Simulation summary

[LAK on r2SCAN geometries] 4H-SiC (P63mc) with Mn on 6.25% of the Si sites (3.0×10²¹ cm⁻³), periodic array of neutral dopants, site beside 4 C (quasi-cubic), at the undoped r2SCAN lattice, site symmetry 3m, no spin-orbit coupling (remark: not checked against measurements; another form is close in energy, and other methods may prefer it): calculated mean energy of the second-lowest majority-spin in-gap impurity band relative to the VBM = 1.82 eV, calculated E − EV at the bottom of the second-lowest majority-spin in-gap impurity band = 1.33 eV, calculated upper band edge of the second-lowest majority-spin defect band in the gap, relative to the valence band top = 2.31 eV, filling fraction of the second-lowest in-gap impurity band in the majority-spin channel = 6 %, Mn weight of the second-lowest majority-spin in-gap impurity band = 50 %, 2nd-lowest majority-spin in-gap IB weight on Mn's neighbors = 30 %
[DFT-r2SCAN] β-Ga2O3 (C2/m) with 4.17% Mn occupancy of the Ga sublattice (N_Mn = 1.6×10²¹ cm⁻³), neutral impurity under periodic boundary conditions, site surrounded by 6 O, site-symmetry group m (Cs), cell held at the undoped r2SCAN lattice, without spin-orbit coupling (remark: not checked against measurements; another form is close in energy, and other methods may prefer it): calculated mean energy of the second-lowest majority-spin in-gap impurity band relative to the VBM = 1.81 eV, calculated E − EV at the bottom of the second-lowest majority-spin in-gap impurity band = 1.74 eV, calculated upper band edge of the second-lowest majority-spin defect band in the gap, relative to the valence band top = 1.88 eV, filling fraction of the second-lowest in-gap impurity band in the majority-spin channel = 100 %, Mn weight of the second-lowest majority-spin in-gap impurity band = 60 %, 2nd-lowest majority-spin in-gap IB weight on Mn's neighbors = 32 %
[LAK on r2SCAN geometries] β-Ga2O3 (C2/m) with 8.33% Re occupancy of the Ga sublattice (N_Re = 3.2×10²¹ cm⁻³), ordered neutral dopants, site CN = 6 (O neighbors), undoped-host lattice (r2SCAN), w/o SOC (remark: not checked against measurements; dopant states pin the Fermi level, so the carrier count is an estimate): calculated mean energy of the second-lowest majority-spin in-gap impurity band relative to the VBM = 2.95 eV, calculated E − EV at the bottom of the second-lowest majority-spin in-gap impurity band = 2.79 eV, calculated upper band edge of the second-lowest majority-spin defect band in the gap, relative to the valence band top = 3.07 eV, filling fraction of the second-lowest in-gap impurity band in the majority-spin channel = 100 %, Re weight of the second-lowest majority-spin in-gap impurity band = 83 %, 2nd-lowest majority-spin in-gap IB weight on Re's neighbors = 9 %